HISS predicts that H_i in amorphous InGaZnO₄ generated with a cooling rate of 270 K/ps (sample #6 (168 atoms), Fermi level at the CBM, relative to ½H₂) (remark: a learned potential made the glass; the activation energy is too high, to judge by measurements) has a combined formation (lowest) and long-range migration energy, E_f + Eb, in the +1 charge state of 0.41 eV.
HSE06 predicts that an O vacancy in amorphous In-Zn oxide (In:Zn = 1:5) (150-atom sample no. 4, Fermi level at the conduction band minimum, against ½O2) (remark: a learned potential made the glass; not checked against measurements; the highest saddle's energy is only estimated) has a combined formation (lowest) and long-range migration energy, E_f + Eb, in the +2 charge state of 2.93 eV.
HSE06 predicts that amorphous indium gallium zinc oxide (In:Ga:Zn = 3:2:1 in atomic ratio) with interstitial hydrogen (sample-averaged, EF = CBM, ½H₂ reference) (remark: a learned potential made the glass; the activation energy is too high, to judge by measurements) has a combined formation (lowest) and long-range migration energy, E_f + Eb, in the +1 charge state of 0.11 eV.
HISS predicts that amorphous indium gallium zinc oxide (In:Ga:Zn = 1:2:1 in atomic ratio) with interstitial hydrogen (sample #7 (171 atoms), Fermi level at the CBM, relative to ½H₂) (remark: a learned potential made the glass; the activation energy is too high, to judge by measurements) has a combined formation (lowest) and long-range migration energy, E_f + Eb, in the +1 charge state of 0.98 eV.
r2SCAN gives amorphous indium gallium zinc oxide (In:Ga:Zn = 4:2:3 in atomic ratio) with interstitial hydrogen (sample #6 (168 atoms), Fermi level at the CBM, relative to ½H₂) (remark: a learned potential made the glass; the activation energy is too high, to judge by measurements) a combined formation (lowest) and long-range migration energy, E_f + Eb, in the +1 charge state of -0.16 eV.
r2SCAN predicts that amorphous indium gallium zinc oxide (In:Ga:Zn = 1:3:6 in atomic ratio) with interstitial hydrogen (sample #3 (154 atoms), Fermi level at the CBM, relative to ½H₂) (remark: a learned potential made the glass; the activation energy is too high, to judge by measurements) has a combined formation (lowest) and long-range migration energy, E_f + Eb, in the +1 charge state of 0.28 eV.
HSE06 predicts that V_O defect in amorphous In-Ga oxide, In/Ga = 1/5 (sample #5 (180 atoms), Fermi level at the CBM, relative to ½O₂) (remark: a learned potential made the glass; not checked against measurements) has a combined formation (lowest) and long-range migration energy, E_f + Eb, in the +2 charge state of 4.53 eV.
DD-PBE0 predicts that oxygen vacancy (V_O) in amorphous indium gallium zinc oxide with In:Ga:Zn = 1:3:2 (sample #7 (168 atoms), Fermi level at the CBM, relative to ½O₂) (remark: a learned potential made the glass; not checked against measurements) has a combined formation (lowest) and long-range migration energy, E_f + Eb, in the +2 charge state of 5.74 eV.
HISS predicts that amorphous indium gallium zinc oxide (In:Ga:Zn = 2:3:1 in atomic ratio) with interstitial hydrogen (sample #7 (174 atoms), Fermi level at the CBM, relative to ½H₂) (remark: a learned potential made the glass; the activation energy is too high, to judge by measurements) has a combined formation (lowest) and long-range migration energy, E_f + Eb, in the +1 charge state of 0.72 eV.
HSE06 (relaxed in HSE06) gives V_O defect in amorphous In-Ga oxide, In/Ga = 1/2 (sample #4 (180 atoms), Fermi level at the CBM, relative to ½O₂) (remark: a learned potential made the glass; not checked against measurements; corrected for the glass's own relaxation) a combined formation (lowest) and long-range migration energy, E_f + Eb, in the +2 charge state of 3.77 eV.
HSE06 (relaxed in HSE06) gives an O vacancy in amorphous In-Ga oxide (In:Ga = 2:1) (180-atom sample no. 1, Fermi level at the conduction band minimum, against ½O2) (remark: a learned potential made the glass; not checked against measurements) a combined formation (lowest) and long-range migration energy, E_f + Eb, in the +2 charge state of 2.78 eV.
r2SCAN predicts that vacant O site in amorphous Ga₂O₃ (sample #4 (180 atoms), Fermi level at the CBM, relative to ½O₂) (remark: a learned potential made the glass; not checked against measurements; corrected for the glass's own relaxation; a lower path may be missing) has a combined formation (lowest) and long-range migration energy, E_f + Eb, in the +2 charge state of 4.78 eV.
r2SCAN gives interstitial H in amorphous In-Ga-Zn oxide (In:Ga:Zn = 2:1:3) (162-atom sample no. 2, Fermi level at the conduction band minimum, against ½H2) (remark: a learned potential made the glass; the activation energy is too high, to judge by measurements) a combined formation (lowest) and long-range migration energy, E_f + Eb, in the +1 charge state of -0.23 eV.
HISS gives interstitial H in amorphous In-Ga-Zn oxide (In:Ga:Zn = 3:1:1) (168-atom sample no. 6, Fermi level at the conduction band minimum, against ½H2) (remark: a learned potential made the glass; the activation energy is too high, to judge by measurements) a combined formation (lowest) and long-range migration energy, E_f + Eb, in the +1 charge state of 0.49 eV.
HSE06 (relaxed in HSE06) gives oxygen vacancy (V_O) in amorphous indium gallium zinc oxide with In:Ga:Zn = 1:1:2 (sample #6 (162 atoms), Fermi level at the CBM, relative to ½O₂) (remark: a learned potential made the glass; not checked against measurements) a combined formation (lowest) and long-range migration energy, E_f + Eb, in the +2 charge state of 3.85 eV.
HISS gives V_O defect in amorphous Ga-Zn oxide, Ga/Zn = 1/2 (sample #3 (156 atoms), Fermi level at the CBM, relative to ½O₂) (remark: a learned potential made the glass; not checked against measurements; corrected for the glass's own relaxation) a combined formation (lowest) and long-range migration energy, E_f + Eb, in the +2 charge state of 5.47 eV.
HISS predicts that oxygen vacancy (V_O) in amorphous indium gallium zinc oxide with In:Ga:Zn = 4:1:1 (sample #6 (174 atoms), Fermi level at the CBM, relative to ½O₂) (remark: a learned potential made the glass; not checked against measurements) has a combined formation (lowest) and long-range migration energy, E_f + Eb, in the +2 charge state of 3.65 eV.
r2SCAN predicts that an O vacancy in amorphous In-Ga-Zn oxide (In:Ga:Zn = 1:1:4) (mean over samples, Fermi level at the conduction band minimum, against ½O2) (remark: a learned potential made the glass; not checked against measurements) has a combined formation (lowest) and long-range migration energy, E_f + Eb, in the +2 charge state of 3.48 eV.
DD-PBE0 predicts that amorphous indium gallium zinc oxide (In:Ga:Zn = 3:1:2 in atomic ratio) with interstitial hydrogen (sample #6 (168 atoms), Fermi level at the CBM, relative to ½H₂) (remark: a learned potential made the glass; the activation energy is too high, to judge by measurements; the highest saddle's energy is only estimated; corrected for the glass's own relaxation) has a combined formation (lowest) and long-range migration energy, E_f + Eb, in the +1 charge state of 0.32 eV.
DD-PBE0 predicts that oxygen vacancy (V_O) in amorphous indium gallium zinc oxide with In:Ga:Zn = 1:4:1 (sample #1 (174 atoms), Fermi level at the CBM, relative to ½O₂) (remark: a learned potential made the glass; not checked against measurements; corrected for the glass's own relaxation; a lower path may be missing) has a combined formation (lowest) and long-range migration energy, E_f + Eb, in the +2 charge state of 5.34 eV.